Formula & Symmetry & Case & Method & Remark & Result \\
\hline
Al3Ni & Pnma & 0.2 at.% excess Ni & r2SCAN + transition-state theory with r2SCAN vibrations & this method missed its lab check on diffusion in compounds; leaves out a mechanism that could be faster; a lower path may exist & Ea of Ni net-transport diffusivity (not tracer) at 300 °C, ∥ c 1.73 eV; log₁₀(Dc / cm² s⁻¹) for net Ni transport at 100 °C (non-tracer) -26.5; log₁₀(Dc / cm² s⁻¹) for net Ni transport at 300 °C (non-tracer) -18.3; log₁₀(Dc / cm² s⁻¹) for net Ni transport at 400 °C (non-tracer) -16.1; c-axis diffusion prefactor D0 for net mass transport of Ni (non-tracer) 0.0007 cm²/s; activation volume ΔV* of the net-transport diffusion coefficient of Ni along c (not the tracer coefficient) 0.06 atomic volumes \\
Ni₂Si (dinickel silicide) & #62 & 0.2 at.% excess Ni & PBEsol + transition-state theory with r2SCAN vibrations & the same calculation in r2SCAN missed its lab check on diffusion in compounds; a lower path may exist & Ea of Ni net-transport diffusivity (not tracer) at 300 °C, ∥ c 2.32 eV; log₁₀(Dc / cm² s⁻¹) for net Ni transport at 100 °C (non-tracer) -32.5; log₁₀(Dc / cm² s⁻¹) for net Ni transport at 300 °C (non-tracer) -21.6; log₁₀(Dc / cm² s⁻¹) for net Ni transport at 400 °C (non-tracer) -18.5 \\